DFT results

compound	symmetry	case	method	remark	result
NbMoSe4	P-6m2	Bi_Se (next to 3 Mo), dopant: Bi, 25%	WC	-	density of states within about 0.4 eV of the Fermi level 0.693 states/eV per atom
ThB6	Pm-3m	Zr substituting for Th, 1 in 4	DFT (PBEsol)	-	density of states within about 0.4 eV of the Fermi level 0.244 states/eV per atom
Nb2CN	Pnnm	-	AM05	-	density of states within about 0.4 eV of the Fermi level 0.413 states/eV per atom
rock salt ZrC	Fm-3m	-	DFT-LDA	-	density of states within about 0.4 eV of the Fermi level 0.158 states/eV per atom
Hf2Ti2CN	Pm	hafnium-site vanadium (next to 2 C and 1 N), dopant: V, 25%	TPSS	-	density of states within about 0.4 eV of the Fermi level 0.526 states/eV per atom
HfTe2	C2/m	-	optB88-vdW	-	density of states within about 0.4 eV of the Fermi level 0.219 states/eV per atom
Pd2Ni2GeSi3	Pm	neutral v_Si (site 3 of 3), periodic cell with 32 atoms	vdW-DF-cx	-	density of states within about 0.4 eV of the Fermi level 0.294 states/eV per atom
ThOs2B2	Fddd	-	r2SCAN+rVV10	-	density of states within about 0.4 eV of the Fermi level 0.307 states/eV per atom
WGeSi	P4/nmm	neutral O interstitial, 24-atom cell	DFT (PBEsol)	-	density of states within about 0.4 eV of the Fermi level 0.334 states/eV per atom
HfNiSi2	Pmn21	-	DFT (PBEsol)	-	density of states within about 0.4 eV of the Fermi level 0.308 states/eV per atom
ZrTaNb2N4	P-6m2	neutral H_i, periodic cell with 32 atoms	DFT (PBEsol)	-	density of states within about 0.4 eV of the Fermi level 0.253 states/eV per atom
Na2CuTiS4	P-6m2	Ta_Ti, on 1 of 4 sublattice sites	DFT (PBEsol)	doubtful	density of states within about 0.4 eV of the Fermi level 0.516 states/eV per atom
HfZrSe2Te2	P3m1	-	r2SCAN+D3(BJ)-ATM	-	density of states within about 0.4 eV of the Fermi level 0.128 states/eV per atom
Ag3AsO4	P-43n	-	revTPSS	-	density of states within about 0.4 eV of the Fermi level 0.326 states/eV per atom
SnGe3	P-4m2	-	SCAN	-	density of states within about 0.4 eV of the Fermi level 0.063 states/eV per atom
SnGe	C2/m	Si_Ge, 16.7% Si doping, +4.5% biaxial strain in the (010) plane	DFT (PBEsol)	-	density of states within about 0.4 eV of the Fermi level 0.429 states/eV per atom
Ba2FeNbO6	P4/mmm	neutral v_Ba, periodic cell with 30 atoms	r2SCAN meta-GGA	not the ground state	density of states within about 0.4 eV of the Fermi level 0.067 states/eV per atom; spin polarisation near the Fermi level 80.66 %; net spin moment of the cell 13 μB; largest spin moment on one atom 3.451 μB
Zr2CN	P4/mmm	neutral N_C, periodic cell with 32 atoms	r2SCAN meta-GGA	-	density of states within about 0.4 eV of the Fermi level 0.252 states/eV per atom
W4Ge3Si5	Amm2	-	optB88-vdW	-	density of states within about 0.4 eV of the Fermi level 0.186 states/eV per atom
AgZn2	P63/mmc	Ga_Zn (6-fold site), dopant: Ga, 4.17%	DFT (PBEsol)	doubtful: the k-mesh, or the interpolation on it, may be too coarse	density of states within about 0.4 eV of the Fermi level 0.189 states/eV per atom
MoReS3Se	P3m1	-	optB88-vdW	doubtful: the cell's symmetry or starting geometry may have kept it from a lower structure	density of states within about 0.4 eV of the Fermi level 0.393 states/eV per atom
PtSi4	P4/nbm	-	DFT (PBEsol)	-	density of states within about 0.4 eV of the Fermi level 0.331 states/eV per atom
ZrTa2Nb3N6	Pm	-	r2SCAN meta-GGA	-	density of states within about 0.4 eV of the Fermi level 0.270 states/eV per atom
bcc Sr	-	-	LDA (VWN)	-	density of states within about 0.4 eV of the Fermi level 1.254 states/eV per atom